DFT results

| Formula | Symmetry | Case | Theory | Density of states within about 0.4 eV of the Fermi energy [states/eV per atom] |
|---|---|---|---|---|
| MgRuNiAl | F-43m | neutral Mg-on-Ni antisite, 32-atom cell | mBEEF | 0.361 |